Q: What does HSE06 give for m-HfO2 (temperature: 300)?
A: The highest principal lattice thermal conductivity at 300 K from the Peierls–Boltzmann equation with the HSE06 hybrid functional is 13.19 W/mK, the direction-averaged LTC in the isotopically pure limit at 300 K (phonon BTE at the HSE06 level) is 12.18 W/mK, the 4-phonon scattering normalised by total scattering for heat-transporting modes at 300 K (phonon Boltzmann equation, HSE06 hybrid DFT) is 4.0 %, the phonon mean free path at 50% cumulative lattice thermal conductivity at 300 K (BTE, HSE06) is 38.4 nm, the aa component of the lattice thermal conductivity tensor at 300 K (phonon Boltzmann equation, DFT-HSE06) is 12.41 W/mK and the κL along b at 300 K (BTE, HSE06) is 13.19 W/mK.
In experiments on HfO2 (P21/c), the thermal conductivity is 1.14 W/(m K) (monoclinic).

Q: What does HSE06 give for GeSi7 (P-43m) (temperature: 300)?
A: The highest principal lattice thermal conductivity at 300 K from the Peierls–Boltzmann equation with the HSE06 hybrid functional is 70.88 W/mK, the direction-averaged LTC in the isotopically pure limit at 300 K (phonon BTE at the HSE06 level) is 78.97 W/mK, the 4-phonon scattering normalised by total scattering for heat-transporting modes at 300 K (phonon Boltzmann equation, HSE06 hybrid DFT) is 5.0 %, the phonon mean free path at 50% cumulative lattice thermal conductivity at 300 K (BTE, HSE06) is 362.6 nm, the aa component of the lattice thermal conductivity tensor at 300 K (phonon Boltzmann equation, DFT-HSE06) is 70.88 W/mK and the κL along b at 300 K (BTE, HSE06) is 70.88 W/mK.